{"compound": "MgMo2Ni2Rh", "space_group": "I4mm", "method": "GGA-PBEsol", "D(E) averaged from about 0.4 eV below to about 0.4 eV above EF [states/eV per atom]": 0.718}
{"compound": "CsPbBiCl6 (cesium lead bismuth chloride)", "space_group": "P312", "method": "HSE", "ΔHf [eV atom⁻¹]": -1.39}